Simulation summary

HSE06 hybrid DFT gives Ba4Al3InSn4H4 (No. 156) an energy of mixing from BaInSnH and BaAlSnH in the P3m1 structure of 1.041 meV/atom.